## AuCuIn (#107), (100) surface plane, 8.5 Å thick
BLYP results
remark: doubtful: it includes the strain energy of another functional's geometry
surface energy σ: 0.3 J m⁻²

## Mg<sub>4</sub>IrRhGe<sub>2</sub> (#187), (11-20) surface plane, 8.5 Å thick
PBEsol results
surface energy σ: 1.3 J m⁻²

## AmOCl (#129), (101) surface plane, 10.2 Å thick
HSE06 results
remark: doubtful: it includes the strain energy of another functional's geometry
surface energy σ: 0.7 J m⁻²

## Ta<sub>3</sub>Mo (#51), (100) surface plane, 11.5 Å thick
PET-OMat-S (machine-learned potential) results
surface energy σ: 2.4 J m⁻²